Calculated properties

When O interstitial in amorphous In-Ga-O (In:Ga = 1:5) (peroxo species when q = 0, r(O–Ga) = 1.97, 2.01 Å and, for the partner atom, r(O′–Ga) = 1.92, 2.02 Å) is calculated with hybrid DFT (HSE06) (remark: a learned potential made the glass; not checked against measurements, and a related check on crystals missed; a single hole may be bound too weakly; one site in one model), the effective U of the defect is -1.41 eV.

When an O vacancy near the interface of Al2O3 on cation-terminated In0.5Ga0.5As(001) (0.8 Å into the amorphous Al2O3 from interface 2, the lower cation-terminated (001) face of In0.5Ga0.5As against Al2O3, at a site bonded to 1 Al + 1 Ga + 1 In) is calculated with hybrid DFT (HSE06) (remark: one site in one model; includes a wider rearrangement of the stack; a lower structure may be missing; this method missed its lab check), the effective correlation energy U for defect charge q = +1 is -0.60 eV.

When O interstitial in amorphous In-Ga-O (In:Ga = 1:2) (where the defect of charge 0 is a peroxide species, first O coordinated to Ga at 1.93 Å and In at 2.58 Å, second to In at 2.09 and 2.22 Å) is calculated with HISS (remark: a learned potential made the glass; not checked against measurements, and a related check on crystals missed; a single hole may be bound too weakly; one site in one model), the effective U of the defect is -1.30 eV.

When N on O's site in amorphous In-Ga-Zn oxide (In:Ga:Zn = 1:2:1) (at an O site originally bonded to Ga at 1.82 Å, Ga at 1.87 Å, In at 2.08 Å) is calculated with DD-PBE0 (remark: a learned potential made the glass; not checked against measurements, and a related check on crystals missed; a single hole may be bound too weakly; one site in one model), the effective U of the defect is 1.11 eV.